Task: estimate the rev-vdW-DF2 result for CHOH on N/Ti-terminated TiN(100).
Answer: nearest surface N distance from adsorbate C 1.43 Å, nearest surface Ti distance from adsorbate C 2.16 Å, nearest surface Ti distance from adsorbate O 2.22 Å, carbon–hydrogen bond length in the adsorbate 1.11 Å, carbon–oxygen bond length in the adsorbate 1.50 Å and oxygen–hydrogen bond length in the adsorbate 0.98 Å

Task: estimate the transition-state theory on HSE06-D3(BJ)//r²SCAN+rVV10 result for the reaction OH* + EtOH → OEt* + H2O (EtOH = ethanol) on methylated a-SiO₂ (SiOCH model) with 2.8 Si-CH₃ and 1.4 OH per nm² (1.45 nm² slab cell, gas phase at 10 Pa) (remark: r2SCAN+rVV10 missed its lab check on sticking probabilities; one patch of a glass that a learned potential made; the slab may have a lower form; with estimated vibrations).
Answer: log10 of the net turnover frequency in s⁻¹ at 150 °C, neglecting competing reactions -7.2, log10 of the net turnover frequency in s⁻¹ at 250 °C, neglecting competing reactions -5.9, log10 of the net turnover frequency in s⁻¹ at 350 °C, neglecting competing reactions -5.0 and log10 of the net turnover frequency in s⁻¹ at 450 °C, neglecting competing reactions -4.4

Q: What does PBEsol (partly with r²SCAN force constants) + T-matrix and Boltzmann transport give for nitrogen-site arsenic (AsN) in β-Si₃N₄ (neutral off-center As on the N 6h site, directionally averaged) (remark: the same calculation in r2SCAN missed its lab check; may not be converged in the phonon mesh; this method makes the pure crystal's conductivity far too high; a defect's relative effect may be much too large)?
A: The threshold defect concentration (10% decrease in lattice thermal conductivity κ_lat, 300 K) is 3.3e+18 cm⁻³ and the threshold defect concentration (50% decrease in lattice thermal conductivity κ_lat, 300 K) is 4.7e+19 cm⁻³.

Task: estimate the RPBE//r²SCAN+rVV10 result for the etch step (*Ge)2SiF2 + HF(g) + H2O(g) → (*Ge)SiF3 + *GeH + H2O(g) (HF breaking the Si-Ge back bond, with H2O as the proton's relay; once the site has reacted with 1 HF) on Si₀.₅Ge₀.₅(100)-(2×1), with one H on each dimer atom (initial first coordination shell of one Si: F at 1.60, 1.60 Å and Ge at 2.37, 2.37 Å, in-plane cell area 1.22 nm²) (remark: r2SCAN+rVV10 missed its lab check on barriers; a higher saddle may lie on the way; one random arrangement of the alloy; the saddle covers only a later part of the step; the saddle covers only part of the step).
Answer: reverse reaction barrier with the products still adsorbed 1.49 eV

Q: What does r²SCAN with HSE06 band edges give for nitrogen-site silicon (SiN) in AlN (remark: a further charge may be stable; this method missed its lab check)?
A: The most positive thermodynamically stable charge state is 5 e and the lowest stable charge state q is -1 e.

Q: What does r²SCAN + a Boltzmann size-effect model give for Cu₂Al₃ (P3̄m1, No. 164) ((101̄1)-oriented single crystal, current in the (101̄1) plane at 90° to [1̄21̄0], completely diffuse boundary scattering at the surfaces) (remark: not checked against measurements; its bulk resistivity comes from a calculation that missed its lab check)?
A: The 295 K resistivity of a square nanowire, 5 nm × 5 nm cross-section is 34.6 uOhm cm, the 295 K resistivity of a square nanowire, 10 nm × 10 nm cross-section is 20.9 uOhm cm and the 295 K resistivity of a square nanowire, 20 nm × 20 nm cross-section is 13.9 uOhm cm.

Task: estimate the r²SCAN ΔSCF on r²SCAN+rVV10 geometries result for a C atom (in C4H12NSi; bonded to 3 H and C; one of 2 alike) of the adsorbed product of the step O-H* + SiH2(NEt2)2 → O-SiH2(NEt2)* + HNEt2 on hydroxylated alpha-phase Al₂O₃ (0001) with 15.3 × 10¹⁴ bridging OH groups per cm² (adsorbate coverage of 0.73 per nm²) (remark: its lab check passed, but had no case like this; the product may have lower forms).
Answer: carbon 1s ionisation energy referred to the adsorbate-free surface's vacuum level after calibration against a single measured line 289.38 eV

Q: What does HSE06 + Boltzmann transport with a constant mean free path give for Mo3CoB3 (Cmcm) (r2SCAN structure, axes a < b < c) (remark: the same calculation in r2SCAN missed its lab check; a component's sign depends on the scattering that is assumed)?
A: The ordinary Hall effect (OHE) coefficient in a weak a-axis magnetic field at 295 K (negative for electrons) is 0.308 ×10⁻¹⁰ m³/C, the ordinary Hall coefficient for B ∥ b and ω_cτ ≪ 1 at 295 K (R_H < 0 for electrons) is -0.544 ×10⁻¹⁰ m³/C, the normal Hall coefficient at 295 K in a weak magnetic field parallel to c (negative for n-type conduction) is -6.53 ×10⁻¹⁰ m³/C and the ordinary Hall coefficient R_0 in the weak-field limit at 295 K, averaged over directions (negative for electron-like carriers) is -2.25 ×10⁻¹⁰ m³/C.